Simulation summary

ωB97X-D3(BJ) gives gaseous Mg(OMe)2⁺ (doublet, cation of: dimethoxomagnesium) a minimum Mg–O distance between central atom and ligand of 1.717 angstrom, a longest centre–ligand distance r_max(Mg–O) of 1.965 angstrom and an O–Mg–O angle of 178 deg.
PBE0-D3(BJ) predicts that gaseous Mg(acac)2(AsH3) (acac: acetylacetonato) has a r_min(Mg–O), centre to ligand of 1.940 angstrom, a largest Mg-O separation between central Mg and a ligand O of 1.943 angstrom, a Mg-As bond length (central atom to ligand) of 3.837 angstrom, a partial charge on the central Mg from IAO population analysis of 1.66 e and a net Bader charge on the Mg center of 1.77 e.
PBE0-D3(BJ) predicts that gaseous Mg(acac)2(thf) (acac: acetylacetonato, thf: tetrahydrofuran) has a r_min(Mg–O), centre to ligand of 1.972 angstrom, a largest Mg-O separation between central Mg and a ligand O of 2.113 angstrom, a partial charge on the central Mg from IAO population analysis of 1.64 e and a net Bader charge on the Mg center of 1.77 e.